DFT results

| Compound | Symmetry | System | experiment | Method | Remark | Result |
|---|---|---|---|---|---|---|
| rhombohedral ordered In0.5Ga0.5Se0.5Te0.5 | #160 | - | - | rev-vdW-DF2 | - | mean atomic volume 30.3 A^3/atom |
| cubic Li-Rh-Zn compound LiRhZn2 | #225 | - | - | r2SCAN | - | elastic constant C44 81.85 GPa; isotropic Poisson ratio (VRH) 0.347 |
| ScN | F-43m | on the lattice of InN | unstrained ScN (rock-salt, Fm-3m): smallest direct gap 2.1 eV | HSE06 | - | calculated direct gap E_g,dir 3.556 eV |
| Pb2WO5 | C2/m | - | - | PBEsol | - | mean atomic volume 17.4 A^3/atom |
| tetragonal LuSi2NbO8 | #119 | - | - | MACE-MPA-0+D3(BJ) (machine-learned potential) | without LO-TO splitting | highest Γ-point phonon frequency 1020 cm^-1 |
| orthorhombic SrScSn2Si2 (strontium scandium tin silicide) | #38 | -1.5% biaxial strain in the (001) plane | - | LDA | doubtful | strain energy 3.629 meV/atom |
| monoclinic InScSi2O7 | #5 | +2% biaxial strain in the (010) plane | - | SevenNet-l3i5 (machine-learned potential) | - | strain energy 7.169 meV/atom; average in-plane stress (tensile positive) 4.685 GPa |
| BaNb3O6 | R3m | -1% uniaxial strain along [0001] | - | PET-OMat-S (machine-learned potential) | - | strain energy 0.997 meV/atom; uniaxial stress σ (positive in tension) -2.641 GPa |
| monoclinic vanadium dioxide (VO2) | #14 | - | - | PBEsol | - | net magnetic moment μ 0.33 μB/atom |
| monoclinic GaAlIn4Se3S3 | #8 | - | - | r2SCAN | doubtful | effective mass of electrons 0.27 mₑ |
| ordered ZrSSe0.5Te0.5 | - | 2D form | - | PBE | - | electron affinity 5.40 eV |
| 3C-SiC | F-43m | -2% biaxial strain in the (111) plane | unstrained SiC (3C, F-43m): smallest direct gap 6.0 eV (298 K) | r2SCAN | - | calculated direct gap E_g,dir 4.957 eV |
| tetragonal Mn2ReCSn | #123 | -0.5% biaxial strain in the (001) plane | - | SCAN | - | density of states N(E) averaged over approximately E_F ± 0.2 eV 0.552 states/eV per atom; spin polarization near the Fermi level -69.69 %; highest spin magnetic moment among all atomic sites 2.798 Bohr magnetons |
| high quartz (silica) | - | - | a = 5.01, c = 5.446 Å (β-quartz) | PBEsol | doubtful | a-axis length 5.107 Å |
| orthorhombic Ni3Cu3Sb2 (nickel copper antimonide) | #25 | - | - | PET-OMat-S (machine-learned potential) | without LO-TO splitting | highest Γ-point phonon frequency 221 cm^-1 |
| orthorhombic iron selenide (FeSe) | #67 | +2.4% biaxial strain in the (001) plane | - | LDA | - | density of states N(E) averaged over approximately E_F ± 0.4 eV 0.674 states/eV per atom; highest spin magnetic moment among all atomic sites 1.389 Bohr magnetons; strain energy 6.675 meV/atom; average in-plane stress (tensile positive) 2.333 GPa |
| tetragonal Co-Ni-Fe compound CoNi2Fe | #123 | - | - | PBE | - | net magnetic moment μ 1.41 μB/atom |
| monoclinic ordered Nb0.25Ta0.75P | #6 | - | - | LDA | - | calculated VBM–CBM gap 0.00 eV |
| sudburyite (palladium antimonide) | #194 | - | - | PBEsol | - | density of states N(E) averaged over approximately E_F ± 0.2 eV 0.438 states/eV per atom; average band velocity magnitude at E_F 8.186 10⁵ m/s |
| trigonal NbY2Te2S | #164 | - | - | LDA | - | density of states N(E) averaged over approximately E_F ± 0.2 eV 0.793 states/eV per atom |
| orthorhombic ordered In0.75Ga0.25P0.75As0.25 | #38 | - | - | PBEsol | - | E_f -0.24 eV/atom |
| trigonal IrPbPAs | #156 | +2% biaxial strain in the (0001) plane, other dimensions held | - | LDA | - | calculated VBM–CBM gap 0.00 eV |
| monoclinic ordered In0.8Al0.2N | #12 | -1% biaxial strain in the (001) plane | - | MACE-MPA-0+D3(BJ) (machine-learned potential) | - | mean atomic volume 11.7 A^3/atom |
| rhombohedral CaCeFe2O6 (calcium cerium iron oxide) | #155 | at 4 GPa | - | PBEsol | - | volumetric change -2.231 % |